P2Se in C2/m by rVV10 -> volume 24 Å³ per atom
CsAgMgTe₂ in I-4m2, #119, under uniaxial strain of +3% in the [100] direction, other dimensions fixed by PBEsol+D3(BJ)-ATM -> lowest optical phonon at the zone centre (negative if imaginary) 47.48 cm⁻¹, mean electronic relative permittivity 6.544, long-wavelength refractive index (mean over directions) 2.558
TaNbMo in Imma, #74, constrained to the ZrNbMo lattice by optB86b-vdW -> density of states within about 0.2 eV of the Fermi level 0.504 states/eV per atom
In₂GaN₂As in P3m1, #156 by PET-OMat-S (machine-learned potential) (remark: without LO-TO splitting) -> highest zone-center phonon frequency 558 cm⁻¹
Ga₈P₃As₄Sb in Pm, #6 by PBEsol -> volume 22 Å³ per atom
MgZnSiS4 in Imma by AM05 -> calculated band gap 0.6 eV
ScTa₂Ga₄ in I4/mmm, #139 by HSE06 -> density of states within about 0.2 eV of the Fermi level 0.286 states/eV per atom
CdAl₂O₄ in P-42m, #111 by MS2 (remark: doubtful: it includes the strain energy of another functional's geometry) -> formation energy -2.3 eV per atom [lab value: CdAl2O4 (phase not stated): formation enthalpy -458.8 kcal/mol (298 K)]